Computed values

RPBE//rev-vdW-DF2 predicts that O2(ads) → 2 O(ads) on Cp-covered Ru(0001) (1.9 Cp nm⁻²) (slab area 1.59 × 10⁻¹⁴ cm² per cell) (remark: the saddle is mainly another motion than the bond's breaking) has a reverse activation energy relative to the separately adsorbed products of 3.47 eV.
r²SCAN+rVV10//rev-vdW-DF2 gives the reaction OH* → H* + O* on Co/Si-terminated CoSi(100) precovered with 15.4 Si per nm² (slab area 1.17 × 10⁻¹⁴ cm² per cell) (remark: the same calculation in rev-vdW-DF2 missed its lab check on clean surfaces' barriers; the surface itself rearranges; the layer rearranges into a higher form than its reference, and a lower one may exist; the barrier may be too high, as the path starts above the reactants' lowest state; the slab's lower magnetic state isn't used) a reverse activation energy relative to the separately adsorbed products of 1.75 eV.